Calculated properties

* 2H-NbSe2 (space group P6_3/mmc), substitutional Cr on the Nb site, site fraction 1/8: LDA (remark: doubtful: it includes the strain energy of another functional's geometry) substitutional energy 1.68 eV
* A15 Nb3Bi, substitutional Sb on the Bi site, site fraction 1/8: PET-MAD-S 1.6 (machine-learned potential) substitutional energy -1.26 eV
* iron silicide Fe15Si (space group Pm-3m): WC electronic density of states near the Fermi level (within about 0.4 eV) 0.972 states/eV per atom, spin polarization around the Fermi energy 12.77 %, highest spin moment of any atom 2.380 Bohr magnetons
* Pd7Au3Zn2 (space group Fmmm): vdW-DF3-opt1 electronic density of states near the Fermi level (within about 0.4 eV) 0.734 states/eV per atom
* CaZrP (space group P4/nmm), (001) surface, 7.7 Å film: PET-OMat-S (machine-learned potential) surface energy 0.28 J/m2
* Ca2PbSnO6 (space group P21/c), (010) surface, 11.6 Å film: r2SCAN+rVV10 surface energy 1.48 J/m2
* magnesium aluminum selenide MgAl2Se4 (space group I-42m): PBEsol G_H 17.96 GPa, Hill-averaged Young's modulus 46.66 GPa, single-crystal elastic constant C11 59.44 GPa, single-crystal elastic constant C12 46.15 GPa, single-crystal elastic constant C13 24.85 GPa, single-crystal elastic constant C33 48.02 GPa
* Hf-Fe-Rh-Al compound HfFeRhAl (space group F-43m), (110) facet, 10.8 Å thick film: HSE06 net magnetic moment μ 0.23 μB per atom